Computed values

Cs₃AsS₄ (cesium tetrathioarsenate) in Pnma
functional: r2SCAN+rVV10
shear modulus: 7 GPa
Young's modulus: 18 GPa

AlNbMoO₆ in Cmmm
functional: r2SCAN+rVV10
bulk modulus: 254 GPa

Cu₅AuGa₂Al₄O₁₂ in P2/m
functional: HSEsol
formation energy: -1.96 eV per atom

Cu₂SiO₃ in P-42m
functional: HSE06
theoretical least direct gap: 3.32 eV
density: 2.12 g/cm³
energy above competing phases: 64 meV/atom

MgZnTeSe in P3m1
functional: HSE06
formation energy: -1.01 eV per atom

Ba₄O(O₂)₃ in C2/m
functional: HSE06
theoretical band gap: 3.93 eV

ScRh₄Si₂ in P4₂/mnm
functional: PBEsol
theoretical band gap: 0.00 eV

Sr₂BiInS₅ in Cmc2₁
functional: HSE06
theoretical band gap: 2.31 eV